gaseous niobium pentachloride (NbCl5), Nb atom (bonded to 5 Cl), isolated molecule
functional: r2SCAN on r2SCAN+rVV10 geometries
ground-state Bader charge of Nb: 2.35 e
net Bader charge of the core-ionized niobium atom, core-hole charge included: 2.10 e

OH-terminated amorphous HfO₂ (6.7 OH nm⁻²), GeH4 adsorbed, 1.19 nm² cell
functional: r2SCAN+rVV10
remark: one patch of a glass that a learned potential made
adsorption-induced dipole moment per cell, positive if its positive end points away from the surface: 0.02 e Å
shift in the adsorption energy due to zero-point vibrations: 0.03 eV
harmonic adsorption entropy at 250 °C and 1 bar: -110 J/(mol K)

Zn–Sr pair (neutral atoms, isolated), lowest electronic state found
functional: scalar-relativistic r2SCAN
highest occupied molecular orbital energy at a separation of 0.6 Å: -3.51 eV
highest occupied molecular orbital energy at a separation of 0.7 Å: -3.34 eV
highest occupied molecular orbital energy at a separation of 0.8 Å: -3.28 eV
highest occupied molecular orbital energy at a separation of 0.9 Å: -3.30 eV
highest occupied molecular orbital energy at a separation of 1 Å: -3.33 eV
highest occupied molecular orbital energy at a separation of 1.1 Å: -3.34 eV

elementary step CHCCCHC* → CHCC* + CHC* over the Si termination of C49-TiSi₂(021) indexed with a < c < b
functional: harmonic transition-state theory on rev-vdW-DF2
remark: this method missed its lab check on barriers
300 °C reverse rate constant per site at unit coverages, log10(k/s⁻¹): 4.9

Re(0001) with 3.8 F/nm² on the terrace, etch step *ReF + *F → ReF2(g) (the Re is an adatom, and takes F from the terrace), 1.05 nm² cell
functional: r2SCAN+rVV10
remark: not checked against measurements; the open-shell product is less sure
Ea,overall (largest rise from any state to a later one, incl. desorption): 5.49 eV

dried amorphous SiO2, with strained, exposed Si and 1.4 free OH per nm², band of the O-H stretch of OH bonded to Si (one mode per cell) at the reacting site before the step O-H* + HfCl4 → O-HfCl3* + HCl, 1.5 nm² cell
functional: rev-vdW-DF2
remark: not checked against measurements; one small patch, and a learned potential made the glass
infrared intensity I⊥ (per cell, field perpendicular to the surface plane): 5.3 km/mol

c-silicon, substitutional Au impurity, charge +1, spin 1, about Cs symmetry, nucleus: Si with 3 Si at 2.34 to 2.35 Å and 1 Au at 2.44 Å, 2.44 Å from the atom with the most spin
functional: r2SCAN on HSE06 geometries
remark: the ground state is unsure; the isotropic part lacks core polarization
A_iso(²⁹Si): -46.2 MHz
A_dip(²⁹Si) (A∥ = A_iso + 2A_dip): -15.8 MHz

amorphous oxide of In and Ga in the atomic ratio 3:1, O atom (bonded to 2 In and 1 Ga at 1.81 to 2.24 Å), defect-free, quenched sample 2
functional: r2SCAN meta-GGA
remark: such values missed their lab check; a learned potential made the glass
nuclear quadrupole coupling constant C_Q of ¹⁷O: 3.97 MHz
η (EFG): 0.64

Mo native oxide, modeled as a-MoO₃ with 4.1 OH/nm², reaction Hf(NMe2)4 → Hf(NMe2)3* + NMe2* (Hf(NMe2)4 = tetrakis(dimethylamido)hafnium) at a full inhibitor layer of aniline (bound by aniline + OH* → C6H6N* + H2O; 2.7 per nm²), 1.46 nm² cell, gas at 10 Pa
functional: transition-state theory on optB88-vdW//r2SCAN+rVV10
remark: not checked against measurements; a structure isn't fully relaxed; from a constrained structure, not a true saddle; its electronic state is in doubt; one patch of a glass that a learned potential made; with estimated vibrations
log10 of the rate constant from the adsorbed state in s⁻¹ at 250 °C: 8.2

Au–Hg pair (neutral atoms, isolated), lowest electronic state found, positive if the Hg end is positive
functional: scalar-relativistic r2SCAN
dipole moment μ at an interatomic distance of 1 Å: -0.20 D
dipole moment μ at an interatomic distance of 1.1 Å: -0.30 D
dipole moment μ at an interatomic distance of 1.2 Å: -0.53 D
dipole moment μ at an interatomic distance of 1.3 Å: 0.00 D
dipole moment μ at an interatomic distance of 1.4 Å: 0.18 D
dipole moment μ at an interatomic distance of 1.5 Å: 0.27 D

gas-phase reaction e + TaO(NH₂)₂ → NH₂⁺ + TaO(NH₂) + 2e
functional: PBE0-D3(BJ)//ωB97X-D3(BJ)
remark: not checked against measurements
thermochemical threshold at 0 K: 15.71 eV

CH₃CH(CH₃)CH₂CH(CH₃)CH₃ adsorbed on the Ru(101̄1) surface
functional: detailed balance with unit sticking on rev-vdW-DF2
remark: this method missed its lab check on binding energies
log10(k_des/s⁻¹) at 200 °C: 8.4
log10(k_des/s⁻¹) at 300 °C: 9.9
log10(k_des/s⁻¹) at 400 °C: 10.8